First-principles data

## alpha-quartz silica (space group P3221, No. 154), F(i)-H(i), charge 0, C1 symmetry, atom: the defect's F, with 1 Si as neighbours
r²SCAN results
on-site IFC along the stiffest principal axis (rest of the lattice fixed): 34.7 eV/Å²
intermediate principal value of the onsite force-constant tensor Φ_ii (all other atoms clamped): 5.78 eV/Å²
minimum principal value of the onsite force-constant tensor Φ_ii (all other atoms clamped): 4.99 eV/Å²